* L12 NbRu$_3$: r2SCAN meta-GGA (remark: not checked against measurements) percentage Nb s character of the projected density of states at the Fermi level 4 %, percentage Nb p character of the projected density of states at the Fermi level 1 %, PDOS_Nb-d(E$_F$)/ΣPDOS(E$_F$) 14 %, percentage Ru s character of the projected density of states at the Fermi level 4 %, percentage Ru p character of the projected density of states at the Fermi level 4 %, PDOS_Ru-d(E$_F$)/ΣPDOS(E$_F$) 75 %